DFT results

Manganese substituting for chromium in CrCu7 (space group No. 225) (site fraction 1/4) was studied in DFT (PBEsol), where its substitutional energy equals -0.5 eV. The (001) surface of BeP2 (space group P41212) (17.0 Å film) was studied in hybrid DFT (HSE06), where its E_surf equals 0.8 J m-2. Ti5NbAl2C4 (space group No. 164) was studied in DFT (LDA) (remark: doubtful: it includes the strain energy of another functional's geometry), where its formation enthalpy equals -0.8 eV per atom. Ta2VO6(11-20) surface (space group No. 162) (film thickness 5.2 Å) was studied in LDA+U, where its E_vac − EF equals 4.6 eV. In3B2PAs4(100) surface (space group No. 44) (film thickness 5.7 Å) was studied in mBEEF (remark: doubtful), where its E_vac − EF equals 4.9 eV. Within SevenNet-l3i5 (machine-learned potential), nitrogen substituting for sulfur (site 2 of 3) in SnPtS3Te (space group No. 156) (site fraction 1/12) (remark: doubtful: it includes the strain energy of another functional's geometry) is found to have a substitutional energy of 3.1 eV. A neutral hydrogen interstitial in SrIrCoO6 (space group No. 149) (27-site supercell) was studied in DFT (r2SCAN) (remark: doubtful), where its electronic density of states near the Fermi level (within about 0.4 eV) equals 0.404 states/eV per atom, its spin polarisation of the electronic states near the Fermi level equals 15.20 %, its total magnetic moment per cell equals 0.983 μ_B and its highest spin magnetic moment among all atomic sites equals 1.065 μ_B. Within PET-OMat-S (machine-learned potential), MnPdNiGa (space group No. 119) is found to have an arithmetic mean of the Voigt and Reuss shear moduli of 49.94 GPa, an E_VRH of 133.5 GPa, a second-order elastic constant C11 of 171.1 GPa, a second-order elastic constant C12 of 102.5 GPa, a second-order elastic constant C13 of 125.7 GPa and a second-order elastic constant C33 of 178.7 GPa. Within r2SCAN+D3(BJ), Y2V2O7 (space group No. 12) is found to have a highest spin magnetic moment among all atomic sites of 0.830 μ_B. Au3CuIn2Sn6 (space group No. 164) was studied in r2SCAN+D3(BJ), where its formation enthalpy equals 0.0 eV per atom. A (100) film of SrCuZnGe2 (about 9 Å thick (on the ordered crystal's own axes), with In for the outermost Zn) was studied in DFT (r2SCAN), where its electronic density of states near the Fermi level (within about 0.2 eV) equals 0.404 states/eV per atom. Within TASK, yttrium substituting for lutetium in NaLuRuH6 (space group No. 216) (site fraction 1/4) is found to have a computed maximum gap around the Fermi energy of 3.340 eV and a computed E_gap (HOMO-LUMO) of 3.340 eV. Within DFT (PBEsol), the (110) surface of Zr3In2Al (space group P4/mmm) (4.4 Å film) is found to have an E_vac − EF of 3.8 eV. Within DFT (r2SCAN), a neutral lead vacancy (next to 2 S and 4 Se) in Pb5S2Se3 (space group No. 71) (30-site supercell) is found to have a computed maximum gap around the Fermi energy of 0.920 eV and a computed E_gap (HOMO-LUMO) of 0.000 eV. A neutral polonium vacancy in Ba2CuPoO6 (space group No. 225) (40-atom simulation cell, with respect to the elemental phases) was studied in MS-B86bl (remark: doubtful: it includes the strain energy of another functional's geometry), where its energy of formation equals 6.7 eV. Within DFT (r2SCAN), a neutral copper interstitial in Mg2TiSiN4 (space group No. 31) (32-atom simulation cell, with respect to the elemental phases) is found to have an energy of formation of 4.8 eV. Within OFR2, a neutral magnesium-on-platinum antisite (site 3 of 5) in Mg3Pt12Ag (space group No. 123) (32-atom simulation cell, with respect to the elemental phases) (remark: doubtful: it includes the strain energy of another functional's geometry) is found to have an energy of formation of -0.7 eV. Within r2SCAN+D3(BJ), a sheet of Nb2Te (space group P4/nmm) (2 layers) is found to have an E_vac − EF of 3.8 eV. Within r2SCAN+rVV10, BaRuPtO6(11-20) surface (space group No. 149) (film thickness 7.9 Å) is found to have an ionisation energy of 5.7 eV. SnO2(001) surface (space group No. 62) (film thickness 5.6 Å) was studied in vdW-DF2, where its CBM depth below vacuum equals 6.6 eV. Experiment gives SnO2 (P42/mnm) an electron affinity of 4.9 eV. A neutral francium vacancy (8-fold site) in Fr2AsP2 (space group No. 69) (30-atom simulation cell, with respect to the elemental phases) was studied in optB86b-vdW (remark: doubtful: it includes the strain energy of another functional's geometry), where its energy of formation equals 1.9 eV. Mg substituting for Zn in Sr2Ag3Zn (space group Fmmm) (1 in 6) was studied in r2SCAN+SOC (remark: doubtful: it includes the strain energy of another functional's geometry), where its substitutional energy equals 0.4 eV. ScZrRh2(110) surface (space group No. 225) (film thickness 4.6 Å) was studied in DFT (PBEsol), where its computed bandgap energy equals 0.0 eV. Within DFT (PBEsol), Ba4C2N4Br2ICl (space group P1) (remark: doubtful: it relaxed to a cell whose proportions differ from the given one's by over 8%) is found to have a direction-averaged hole mass mh (harmonic mean) of 2.732 m_e and a mixing enthalpy with respect to Cm Ba2CN2BrI and Cm Ba2CN2BrCl of 2.969 meV/atom. Within DFT (r2SCAN), gallium substituting for boron in Nb5BSi3 (space group No. 193) (site fraction 1/4) is found to have a lattice constant a of 7.679 Å, a c lattice constant of 5.301 Å, an average nearest-neighbor distance at the 6-coordinate dopant site of 2.500 Å and a relative change in volume per atom of 1.885 %. Arsenic substituting for germanium in SrMg6Ge2 (space group No. 123) (site fraction 1/8) was studied in hybrid DFT (HSE06), where its substitutional energy equals -0.8 eV. Copper substituting for cobalt in Mn2FeCoN4 (space group No. 82) (site fraction 1/4) was studied in DFT (LDA), where its electronic density of states near the Fermi level (within about 0.4 eV) equals 0.776 states/eV per atom. Within DFT (r2SCAN), Pd(0001) surface (space group No. 166) (film thickness 20.4 Å) is found to have an E_vac − EF of 5.2 eV. When Pd (Fm-3m) is measured, the work function is 5.12 eV (given as minus the chemical potential of the bulk metal). RuFeIr4 (space group Pmmm) was studied in LDA+SOC, where its electronic density of states near the Fermi level (within about 0.2 eV) equals 1.032 states/eV per atom, its highest spin magnetic moment among all atomic sites equals 1.645 μ_B and its max. abs. orbital moment on a single atom equals 0.103 μ_B. Within DFT (PBEsol), a neutral hydrogen interstitial in NiTaO4 (space group No. 109) (36-site supercell) is found to have a total magnetic moment per cell of 7 μ_B and a highest spin magnetic moment among all atomic sites of 1.175 μ_B. A neutral Sr vacancy in SrPtAl6 (space group P4/mmm) (32-atom cell) was studied in v2-sregTM, where its electronic density of states near the Fermi level (within about 0.4 eV) equals 0.322 states/eV per atom. Tellurium substituting for zirconium (8-fold site) in Zr3GeO8 (space group No. 121) (site fraction 1/6) was studied in DFT (r2SCAN), where its lattice constant a equals 5.041 Å, its c lattice constant equals 10.65 Å, its average nearest-neighbor distance at the 8-coordinate dopant site equals 2.298 Å and its relative change in volume per atom equals 2.360 %.